## Ni2Ge (#189), (10-11)-oriented surface, spin-restricted
PBEsol results
surface energy σ: 1.64 J/m^2

## CsRbPdGe2 (#132), (110)-oriented surface
r2SCAN+rVV10 results
remark: perhaps lowered by a distortion
surface energy σ: 0.15 J/m^2

## Na2Ba3Ca5B6N12 (#10), (120)-oriented surface
r²SCAN results
remark: may be polar
surface energy σ: 1.08 J/m^2

## LiAl5Sb4Te2 (#5), (101)-oriented surface
r2SCAN+rVV10 results
surface energy σ: 0.64 J/m^2

## Al3RuO6 (#148), (0001)-oriented surface
r²SCAN results
surface energy σ: 1.59 J/m^2

## V6TcRh (#139), (100)-oriented surface
r²SCAN results
surface energy σ: 3.05 J/m^2

## Pt3Rh6Se16 (#10), (101)-oriented surface
r2SCAN+rVV10 results
surface energy σ: 0.55 J/m^2

## Mg5Zn2O7 (Cmc21), (310) surface
r²SCAN results
surface energy σ: 1.41 J/m^2

## B2 SrO, (211)-oriented surface
r²SCAN results
remark: perhaps lowered by a distortion
surface energy σ: 0.51 J/m^2

## Ti3Ta13Hg4 (#25), (001)-oriented surface
PBEsol results
surface energy σ: 0.92 J/m^2

## RbScO2 (P63/mmc), (0001) surface
r2SCAN+rVV10 results
remark: may be polar
surface energy σ: 2.57 J/m^2

## Pd2AuTl (#123), (100)-oriented surface
r²SCAN results
surface energy σ: 1.11 J/m^2

## Hf7B10N2 (R-3m), (0001) surface
r²SCAN results
surface energy σ: 3.10 J/m^2

## Bi2ZrO5 (#62), (011)-oriented surface
r²SCAN results
surface energy σ: 0.50 J/m^2

## Fe2O(NO3)4 (C2), (100) surface
r2SCAN+U+rVV10 results
surface energy σ: 0.28 J/m^2

## hexagonal ReB2, (21-30)-oriented surface
r²SCAN results
surface energy σ: 3.77 J/m^2

## Pb2AlNbO6 (#225), (11-20)-oriented surface
r²SCAN results
surface energy σ: 0.90 J/m^2

## Hf2Bi (#194), (0001)-oriented surface
PBEsol results
surface energy σ: 1.08 J/m^2

## CsXe34I (P-6m2), (11-21) surface
r2SCAN+rVV10 results
surface energy σ: 0.09 J/m^2

## KTi9NbGa26O5 (#107), (001)-oriented surface
r²SCAN results
surface energy σ: 0.72 J/m^2

## inverse spinel CoGa2O4 (#74), (001)-oriented surface
r²SCAN results
surface energy σ: 1.41 J/m^2

## CaMo2SiO4(PO4)2 (#15), (100)-oriented surface
r2SCAN+rVV10 results
surface energy σ: 1.03 J/m^2

## Pb2Pa2O7 (#227), (100)-oriented surface
r²SCAN results
surface energy σ: 0.82 J/m^2

## ScHfFe4 (#186), (11-22)-oriented surface
r²SCAN results
surface energy σ: 2.28 J/m^2

## Li4Ba3SrP4 (P-3m1), (10-13) surface
r²SCAN results
surface energy σ: 0.66 J/m^2

## CaGd3Tb4N8 (Cmmm), (401) surface
r²SCAN results
surface energy σ: 1.03 J/m^2

## La2Ti3O9 (I23), (301) surface
r²SCAN results
surface energy σ: 0.90 J/m^2

## Li3La3Sb4 (#220), (321)-oriented surface
r²SCAN results
surface energy σ: 0.64 J/m^2

## Cs2Cu2MgI3Br3 (#11), (102)-oriented surface
r2SCAN+rVV10 results
surface energy σ: 0.20 J/m^2

## Mo3NiPt2 (#65), (111)-oriented surface
r²SCAN results
surface energy σ: 2.62 J/m^2

## Mg2Cd8Be10Se15S5 (Pc), (20-1) surface
r2SCAN+rVV10 results
surface energy σ: 0.54 J/m^2

## PbLa8Ta3O21 (#12), (111)-oriented surface
r²SCAN results
remark: may be polar
surface energy σ: 1.02 J/m^2